DFT results

When gaseous IrOF3 (name: trifluorooxoiridium) is calculated with ωB97M-V//ωB97X-D3(BJ) (remark: not checked against measurements; a ground state's spin is unsure; spin-contaminated), the anion vertical detachment energy is 4.72 eV.
We ran r²SCAN on a P interstitial defect in copper dialuminide (CuAl2) in I4/mcm, #140 (a further low-energy defect structure, host Al shifted out of lattice positions, 5 Al and 2 Cu around the P atom, which lies 1.54 Å from the closest ideal Al site) and found that its shortest P-Al interatomic distance is 2.23 Å and its shortest P-Cu interatomic distance is 2.54 Å.
When the Ge–vacancy complex (Ge_Si–Vac_Si) in elemental silicon-I (spin-polarized, total moment 1 μB at charge state -1 and 0 μB at charge state -2, not the lowest-energy structure but a metastable one at charge state -1) is calculated with HISS (remark: one vibration describes it poorly; such barriers missed their lab check, and real ones can be far lower), the classical e⁻ capture barrier (CCD curve crossing, q_initial = -1) is 0.12 eV, the Eb (Marcus), electron capture, q = -1 is 0.06 eV and the Marcus activation energy for hole capture by the defect in charge state -2 is 0.64 eV.
When the gas-phase dissociation Cu(OH)2⁺ → Cu(OH) + OH⁺ is calculated with ωB97M-V//ωB97X-D3(BJ) (remark: not checked against measurements; the double hybrid and the other functionals disagree), the dissociation energy at 0 K is 5.66 eV.
When the hcp Ru(0001) / 7.1 O atoms per nm² / fcc Rh(111) junction (bottom layer first, strain at most 0.3%, close-packed rows parallel) is calculated with r²SCAN (remark: an idealized interface), the net charge per unit area of the O from Bader analysis is -5.9 e/nm².
We ran detailed balance with unit sticking on rev-vdW-DF2 on CH3F adsorbate on TaSi2(10-12), Si-terminated (remark: this method missed its lab check on binding energies) and found that its log10 of the desorption rate constant in s⁻¹ at 200 °C is 12.1, its log10 of the desorption rate constant in s⁻¹ at 300 °C is 12.3 and its log10 of the desorption rate constant in s⁻¹ at 400 °C is 12.4.
We ran TASK on r2SCAN geometries on SiGe (F-43m) with Sb on 3.7% of the Si sites (8.7×10²⁰ cm⁻³) (ordered alloy, periodic array of neutral dopants, at the undoped r2SCAN lattice, no spin-orbit coupling) (remark: the same calculation in HSE06 missed its lab check) and found that its optical effective mass of the undoped host in the rigid-band approximation at the same electron concentration is 0.362 m_0 and its unscreened ħω_p (undoped host, rigid bands, same electron concentration) is 1.82 eV.
We ran HISS on N_O in amorphous In-Ga-Zn-O (In:Ga:Zn = 1:1:2) (n-type limit (EF at the CBM), ½N2 and ½O2 reservoirs, O site with pre-defect bonds Zn–O 1.94 and 2.00 Å, In–O 2.12 Å, Ga–O 2.14 Å) (remark: a learned potential made the glass; not checked against measurements, and a related check on crystals missed; one site in one model) and found that its ΔEf (charge +1) is 6.69 eV and its ΔEf (charge -1) is 3.20 eV.
When a substrate-free TiO2 film (tetragonal rutile, P42/mnm) with (110) orientation and 4 layers of cations (2×1 slab, coverage of 1 H2O per 38 Å² on each face) is calculated with one-shot HSE06 on r2SCAN+rVV10 orbitals and geometries (remark: this method missed its lab check; sensitive to the arrangement of H; the k-mesh can miss a band edge), the ionisation energy from the bulk band edge (mean of both faces) is 7.03 eV.
When a Ga atom (bonded to 4 O at 1.81 to 1.91 Å) (the lower in coupling of 2 such) in amorphous InGaZnO4 of low density (4.75 g/cm³) (defect-free, quenched sample 1) is calculated with r2SCAN with semicore states (remark: such values missed their lab check; a learned potential made the glass), the C_Q(⁷¹Ga) is -23.0 MHz.
When Si on N's site in β-Si3N4 in P63/m (on the N site with 3 Si neighbours at a mean 1.73 Å, net spin 1 μB at charge 0 and 0 μB at charge -1, in a metastable form at charge -1) is calculated with HSE (remark: one charge is never the lowest (negative U)), the (0/-) charge transition level above the VBM is 4.15 eV and the (0/-) charge transition level below the CBM is 1.62 eV.
When InGaZnO4:Y (R3m, 25% substitution on the Zn site, [Y] = 3.1×10²¹ cm⁻³) (crystal with Ga and Zn in separate layers, periodic array of neutral dopants, at the undoped r2SCAN lattice, site symmetry 3m) is calculated with r²SCAN (remark: not checked against measurements), the average bond length around Y is 2.120 Å, the min. NN distance of Y is 2.115 Å, the maximum nearest-neighbour distance of Y is 2.122 Å, the Y displacement from the substitutional site is 0.01 Å and the mean nearest-neighbour distance at the substitution site in the pristine host is 1.987 Å.
When one added water molecule (whole or as two hydroxyls) in amorphous In-Ga oxide (In:Ga = 1:2) (mean over sites beside voids, Fermi level at the conduction band minimum, against water vapour) is calculated with HSE (remark: a learned potential made the glass; not checked against measurements, and a related check on crystals missed; without dispersion), the formation energy (charge 0, as two hydroxyls) is -0.77 eV and the formation energy (charge 0, as a whole molecule) is 0.04 eV.
We ran PBEsol ΔSCF on r2SCAN+rVV10 geometries on a C atom (in C8H10O2Ru; bonded to O and Ru, and to 3 Mo of the surface; one of 2 alike) of reacted tricarbonyl(2,3-dimethylbutadiene)ruthenium (split into C8H10O2Ru (on Mo) and CO (on Mo)) on clean Mo(110) surface (adsorbate coverage of 0.89 per nm²) (remark: its lab check passed, but had no case like this; other products may be lower) and found that its binding energy of the C 1s photoemission line (zero at the Fermi level, calibrated using one measured line) is 284.77 eV.
When an O atom (bonded to 2 In and 1 Ga; 3.98 Å from the defect) at an O vacancy (charge 0; the missing O was bonded to 1 In and 2 Ga; nearest metals Ga at 2.0 Å, In at 2.0 Å, Ga at 2.7 Å, Ga at 3.2 Å and In at 3.5 Å) in amorphous ternary oxide containing indium and gallium in a mole ratio of 3 to 1 is calculated with r²SCAN (remark: such values missed their lab check; a learned potential made the glass), the NQCC C_Q for ¹⁷O is -4.54 MHz and the ηQ is 0.85.
We ran PW6B95-D3(BJ)//ωB97X-D3(BJ) on the gas-phase addition reaction of MoO2Br2 with H2 giving MoH(O)(OH)Br2 (remark: not checked against measurements) and found that its enthalpy change of the reaction at 298 K is 48.1 kJ/mol.
We ran ωB97M-V without VV10//ωB97X-D3(BJ) on gaseous Ti(SiMe3)Cl3 (name: trichloro(trimethylsilyl)titanium) (remark: not checked against measurements) and found that its mean static electronic polarisability is 21.6 Å3.
When zinc(II) bromide (ZnBr2) in I4_1/acd, #142 is calculated with r2SCAN+rVV10//rev-vdW-DF2 (remark: not checked against measurements), the formation energy (from solid Zn and Br₂ gas) is -1.22 eV/atom.
We ran HSE on O at the S position in rhombohedral moly disulfide (Wyckoff site 3a, coordination number 3 with Mo ligands, mean distance 2.40 Å, each chemical potential equal to the energy per atom of the pure element) (remark: not checked against measurements) and found that its formation energy ΔEf with the Fermi level at the center of the bandgap is -0.92 eV, its most stable charge state with the Fermi level at midgap is 0.00 e and its E_f(q = 0, EF = E_VBM) is -0.92 eV.
We ran transition-state theory on rev-vdW-DF2 with r2SCAN+rVV10's prefactor on F/AlN(10-10) (single adatom, bare surface) (remark: the same calculation in r2SCAN+rVV10 missed its lab check on barriers; the prefactor is assumed, and may be tenfold off) and found that its jump rate per path along the easiest diffusion direction at 25 °C is 1.1e+07 s⁻¹, its jump rate per path along the easiest diffusion direction at 100 °C is 2.1e+08 s⁻¹, its jump rate per path along the easiest diffusion direction at 250 °C is 6.1e+09 s⁻¹ and its jump rate per path along the easiest diffusion direction at 400 °C is 4e+10 s⁻¹.
When electron-impact ion-pair formation from gas-phase Al(PH3) giving PH3⁺ + Al⁻ is calculated with PBE0-D3(BJ)//ωB97X-D3(BJ) (remark: not checked against measurements), the 0 K thermochemical limit for the reaction is 9.67 eV.
We ran ωB97M-V//ωB97X-D3(BJ) on gaseous Hf(GeH3)Cl3 (name: trichloro(germyl)hafnium) and found that its Ge 4p contribution to the hole orbital after ionisation without geometry relaxation is 53 %, its Hf 5d contribution to the hole orbital after ionisation without geometry relaxation is 20 %, its H 1s contribution to the hole orbital after ionisation without geometry relaxation is 11 %, its Hf 6s contribution to the hole orbital after ionisation without geometry relaxation is 6 %, its proportion of the orbital vacated on vertical ionisation lying outside the occupied shells of the free atoms is 6 % and its rms radius of the hole orbital for vertical ionization is 1.7 Å.
We ran r2SCAN+rVV10 on anatase TiO2 co-doped with 2 V on Ti and 2 N on O sites per 8 formula units (minimum-energy configuration among those examined, symmetry P21, at zero applied stress, ideal anatase axes ordered a ≤ b) (remark: not checked against measurements; includes local shifts around the defects) and found that its mean polar off-centring of titanium along the a axis is 0.022 Å, its mean Ti polar displacement ⟨ub⟩ is 0.022 Å and its mean polar displacement Δ_Ti along c is 0.000 Å.
We ran CCSD(T)//ωB97X-D3(BJ) on the gas-phase abstraction MoOCl3 + H → MoOCl2 + HCl (remark: the same calculation in ωB97M-V missed its lab check on activation energies; its basis overbinds saddles with such heavy atoms, so the barrier is probably too low) and found that its H(TS) − H(separated reactants) at 298 K on the triplet (S = 1) surface is 22.3 kJ/mol.